Simulation summary

formula & symmetry & theory & result \\
\hline
TaIr$_4$Al$_5$ & No. 123 & DFT-r2SCAN & bulk modulus K 226 GPa \\
Zn$_2$MnPuO$_6$ & No. 15 & r2SCAN+U & abs(C$_Q$) for Mn 38.8 MHz; highest Mn NQR frequency 11.6 MHz \\
YPtAl & No. 62 & DFT-r2SCAN & resistivity × MFP, worst axis 25.5 ×10⁻¹⁶ Ω m² \\
TiCu$_2$Au$_3$ & No. 123 & DFT-r2SCAN & density of states at the Fermi energy including spin-orbit interaction 0.47 per eV per atom \\
Zr2MnFe & Fm-3m & DFT-r2SCAN & minimum zirconium–iron bond distance d$_{min}$ 2.86 Å; minimum zirconium–manganese bond distance d$_{min}$ 2.86 Å \\
Li$_2$AuBi & No. 216 & DFT-HSE06 & calculated band-gap energy 0.0 eV \\
Ba$_4$RhAg$_2$ & No. 12 & DFT-r2SCAN & C$_{46}$ 0.4 GPa \\
BaCa$_2$VF$_8$ & No. 10 & r2SCAN+U & principal component of the electric field gradient at the barium site 2.26 ×10²¹ V/m²; Ba quadrupolar asymmetry parameter η$_Q$ 0.43; abs(C$_Q$) for Ba 12.9 MHz; highest Ba NQR frequency 6.64 MHz; principal component of the electric field gradient at the calcium site 2.50 ×10²¹ V/m²; Ca quadrupolar asymmetry parameter η$_Q$ 0.42 \\